DFT results

| crystal | system | functional | remark | E(+3/+2) − EV in terms of the 4H-SiC valence band edge [eV] | E(+3/+1) − EV in terms of the 4H-SiC valence band edge [eV] | E(+2/+1) − EV in terms of the 4H-SiC valence band edge [eV] |
|---|---|---|---|---|---|---|
| O vacancy with added H near the interface of SiO2 on 4H-SiC(11-20) | 0.6 Å into the amorphous SiO2 from interface 1 | DFT-HSE06 | one site in one model; one charge is only metastable; the passivant doesn't stay bonded at the defect; this method missed its lab check | -0.56 | -0.67 | -0.77 |